Q: What does r2SCAN give for a CoW/a-ZrO2 gate stack (remark: a learned potential made the glass)?
A: The Φm of the separated electrode is 4.43 eV and the ideal work of separation with unrelaxed surfaces is 3.03 J/m^2.

Q: What does r2SCAN give for a W3Ba/a-Al2O3 gate stack (remark: a learned potential made the glass)?
A: The Φm of the separated electrode is 2.36 eV and the ideal work of separation with unrelaxed surfaces is 1.86 J/m^2.

Q: What does r2SCAN give for a Ti3Be/a-ZrO2 gate stack (remark: a learned potential made the glass)?
A: The Φm of the separated electrode is 3.70 eV and the ideal work of separation with unrelaxed surfaces is 4.43 J/m^2.

Task: estimate the r2SCAN result for an Al3Pt/a-ZrO2 gate stack (remark: a learned potential made the glass).
Answer: Φm of the separated electrode 4.19 eV and ideal work of separation with unrelaxed surfaces 2.14 J/m^2

Q: What does r2SCAN give for a Nb3Bi/a-ZrO2 gate stack (remark: a learned potential made the glass)?
A: The Φm of the separated electrode is 4.01 eV and the ideal work of separation with unrelaxed surfaces is 0.953 J/m^2.

Q: What does r2SCAN give for an IrSi/a-HfO2 gate stack (remark: a learned potential made the glass)?
A: The Φm of the separated electrode is 4.86 eV and the ideal work of separation with unrelaxed surfaces is 2.04 J/m^2.

Q: What does r2SCAN give for a Ca3Ti/a-HfSiO4 gate stack (remark: a learned potential made the glass)?
A: The Φm of the separated electrode is 2.75 eV.

Q: What does r2SCAN give for a Re3Ta/a-HfSiO4 gate stack (remark: a learned potential made the glass)?
A: The Φm of the separated electrode is 4.03 eV and the ideal work of separation with unrelaxed surfaces is 2.02 J/m^2.

Task: estimate the r2SCAN result for BaRu on amorphous Al2O3 (remark: a learned potential made the glass).
Answer: Φm of the separated electrode 2.24 eV and ideal work of separation with unrelaxed surfaces 1.72 J/m^2

Task: estimate the r2SCAN result for a Ta3Y/a-Al2O3 gate stack (remark: a learned potential made the glass).
Answer: Φm of the separated electrode 2.87 eV and ideal work of separation with unrelaxed surfaces 2.93 J/m^2

Task: estimate the r2SCAN result for a Bi3Ni/a-ZrO2 gate stack (remark: a learned potential made the glass).
Answer: Φm of the separated electrode 4.03 eV and ideal work of separation with unrelaxed surfaces 0.147 J/m^2

Q: What does r2SCAN give for a W3Nb/a-Al2O3 gate stack (remark: a learned potential made the glass)?
A: The Φm of the separated electrode is 3.90 eV and the ideal work of separation with unrelaxed surfaces is 2.87 J/m^2.

Task: estimate the r2SCAN result for Au3Co on amorphous HfO2 (remark: a learned potential made the glass).
Answer: Φm of the separated electrode 5.07 eV and ideal work of separation with unrelaxed surfaces 0.692 J/m^2

Q: What does r2SCAN give for a Ti3Tc/a-Al2O3 gate stack (remark: a learned potential made the glass)?
A: The Φm of the separated electrode is 3.54 eV and the ideal work of separation with unrelaxed surfaces is 3.69 J/m^2.

Task: estimate the r2SCAN result for a CoSb/a-HfSiO4 gate stack (remark: a learned potential made the glass).
Answer: Φm of the separated electrode 4.50 eV and ideal work of separation with unrelaxed surfaces 0.124 J/m^2

Q: What does r2SCAN give for a Bi3Zr/a-Al2O3 gate stack (remark: a learned potential made the glass)?
A: The Φm of the separated electrode is 4.04 eV and the ideal work of separation with unrelaxed surfaces is 0.446 J/m^2.

Task: estimate the r2SCAN result for Y3Au on amorphous HfO2 (remark: a learned potential made the glass).
Answer: Φm of the separated electrode 2.99 eV

Q: What does r2SCAN give for a Ta/a-Al2O3 gate stack (remark: a learned potential made the glass)?
A: The Φm of the separated electrode is 3.93 eV and the ideal work of separation with unrelaxed surfaces is 3.14 J/m^2.

Task: estimate the r2SCAN result for a Ru3W/a-HfSiO4 gate stack (remark: a learned potential made the glass).
Answer: Φm of the separated electrode 4.33 eV and ideal work of separation with unrelaxed surfaces 1.23 J/m^2

Q: What does r2SCAN give for LaTi on amorphous ZrO2 (remark: a learned potential made the glass)?
A: The Φm of the separated electrode is 2.80 eV and the ideal work of separation with unrelaxed surfaces is 3.94 J/m^2.

Task: estimate the r2SCAN result for a Be3Ti/a-ZrO2 gate stack (remark: a learned potential made the glass).
Answer: Φm of the separated electrode 3.99 eV and ideal work of separation with unrelaxed surfaces 3.69 J/m^2

Q: What does r2SCAN give for Ti3Ru on amorphous ZrO2 (remark: a learned potential made the glass)?
A: The Φm of the separated electrode is 3.55 eV and the ideal work of separation with unrelaxed surfaces is 4.15 J/m^2.

Task: estimate the r2SCAN result for an OsTa/a-Al2O3 gate stack (remark: a learned potential made the glass).
Answer: Φm of the separated electrode 4.01 eV and ideal work of separation with unrelaxed surfaces 2.96 J/m^2

Task: estimate the r2SCAN result for Mo3Ru on amorphous Al2O3 (remark: a learned potential made the glass).
Answer: Φm of the separated electrode 4.02 eV and ideal work of separation with unrelaxed surfaces 2.37 J/m^2